Calculated properties

* amorphous InGaZnO4 cooled from the melt at 270 K/ps, O atom (of a hydroxyl; neighbours Zn at 2.05 Å (which has 4 O), In at 2.22 Å (5 O), In at 2.25 Å (6 O); H at 0.966 Å; 0.97 Å from the defect) at interstitial H (charge +1; as a hydroxyl; nearest metals Zn at 2.5 Å, In at 2.8 Å, In at 2.8 Å, Ga at 3.0 Å and In at 3.1 Å): LAK on r²SCAN geometries (remark: such values missed their lab check; a learned potential made the glass) quadrupole coupling C_Q of ¹⁷O -6.69 MHz, field-gradient asymmetry η 0.21
* AlHMe2 adsorbed on bare α-Al2O3(0001), coverage 0.73 per nm², reacted: split into AlCH3 (on O), H (on Al) and CH3 (on Al), 1 Al-H and 1 Al-C bonds opened: r²SCAN+rVV10 nonlocal dispersion term of the adsorption energy -0.32 eV
* OH-covered SiO2 (101) surface (α-cristobalite model) with 4.9 (Si-O)3Si-OH groups per nm², etch step (*O)2(*S)SiF + HF(g) + HF(g) → (*O)(*S)SiF2 + *OH + HF(g) (HF breaking the Si-O back bond, with a second HF as the proton's relay; S in place of one of the site's O neighbours), 1.63 nm² slab cell: transition-state theory on ωB97M-V//r²SCAN+rVV10 with a CCSD(T) cluster correction (remark: r2SCAN+rVV10 missed its lab check on barriers; a higher saddle may lie on the way) log10 of the rate constant of crossing the barrier in s⁻¹ (from the adsorbed state, 25 °C) -18.4, log10 of the rate constant of crossing the barrier in s⁻¹ (from the adsorbed state, 250 °C) -5.5, log10 of the rate constant of crossing the barrier in s⁻¹ (from the adsorbed state, 600 °C) 1.3
* Ru (0001), bare, reaction Ru(dmbd)(CO)3 → Ru(dmbd)(CO)2* + CO* (Ru(dmbd)(CO)3 = tricarbonyl(2,3-dimethylbutadiene)ruthenium) at a full inhibitor layer of ethanol (bound by EtOH → C2H5O* + ½ H2; 5.7 per nm²), in-plane cell area 1.57 nm²: rev-vdW-DF2//r²SCAN+rVV10 (remark: not checked against measurements; from a constrained structure, not a true saddle; the inhibitors move aside, over an unknown barrier; the top may be a constrained point on the way into the layer) transition-state energy (relative to the separated reactants) 1.12 eV
* vacancy-compensated Bi-doped Pca2₁ ZrO2, Bi on 6.25% of cation sites and vacancies on 1.56% of O sites, σ = 0, Zr30Bi2O63 SQS (one configuration), homogeneous P reversal through P4_2/nmc: DFT-LDA (remark: not checked against measurements) switching barrier 44.0 meV per formula unit, energy of the reversed state relative to the start, with the dopants left in place 37.3 meV per formula unit, spontaneous polarization (half the charge switched along c) 48.4 μC/cm²
* vacuum-separated HfO2 (010) slab containing 12 cation layers and constructed from the monoclinic structure (space group P21/c), pristine surface: r²SCAN+rVV10 (remark: not checked against measurements) mean bond length in cation layer 1 (counted from the surface, mean of both faces) 2.078 Å, mean bond length in cation layer 2 (counted from the surface, mean of both faces) 2.128 Å, mean bond length in cation layer 3 (counted from the surface, mean of both faces) 2.122 Å, mean bond length in cation layer 4 (counted from the surface, mean of both faces) 2.124 Å, mean bond length in cation layer 5 (counted from the surface, mean of both faces) 2.124 Å, mean bond length in cation layer 6 (counted from the surface, mean of both faces) 2.125 Å
* NH2/H-terminated Si(100)-(2×1) (one of each per dimer, all NH2 on the same side of the dimer row), band of the Si-N stretch of NH2 bonded to Si (mixed with the motion of the slab's own bonds; 4 modes per cell), 1.2 nm² per periodic cell: GGA-PBEsol (remark: not checked against measurements) infrared intensity (per cell, field normal to the surface) 39 km/mol
* thermal ALD of Mo on Mo(110) using MoI4 and Zn(C2H5)2, doses: 10 Pa for 2 s then 100 Pa for 10 s, with 5 s purges: a mean-field microkinetic model on RPBE//rev-vdW-DF2 (worse than guessing on published processes) (remark: this model missed its lab check; no growth of Mo, with solid C favoured; that may be false, as this functional puts deposition too far uphill) net Mo growth per cycle (100 °C) 0.00 atoms/nm²
* NH2/NH-terminated amorphous Si3N4 (4.3 NH2/nm², 4.3 NH/nm²), reaction [C11H19O2]* + RuO4 → [C11H19O2]O2RuO2* at a full inhibitor layer of 2,2,6,6-tetramethyl-3,5-heptanedione (enol) (bound by Hthd + NH2* → C11H19O2* + NH3; 1.7 per nm²), less one molecule per cell,, in-plane cell area 1.16 nm²: optB88-vdW//r²SCAN+rVV10 (remark: not checked against measurements; its edge-sharing tetrahedra may be unusually reactive; one patch of a glass that a learned potential made; the reference layer relaxed to a lower form; the slab has a lower form) transition-state energy (relative to the separated reactants) -0.37 eV, activation barrier (from the adsorbed state) 0.52 eV, reaction energy (from the separated reactants to the adsorbed products) -1.24 eV
* AlRh [Pm-3m, cubic], freestanding 0.49-nm-diameter nanowire oriented along the [110] direction, 6 atoms/cell, cell formula Al3Rh3: r²SCAN density of states at the Fermi level (broadened, with the Fermi level inside its gap) 0.0420 states/(eV atom)